Calculations on Mg on Ga's site near the interface of Al2O3 on Al0.25Ga0.75N(0001) (3.5 Å into the Al0.25Ga0.75N from interface 1, the Ga face, (0001), of Al0.25Ga0.75N against Al2O3) with HISS (remark: one site in one model; shallow levels aren't counted) yield an equilibrium charge state with EF = E_VBM of Al0.25Ga0.75N of 1 e and a stable charge state for the Fermi level at the Al0.25Ga0.75N conduction band minimum of -1 e.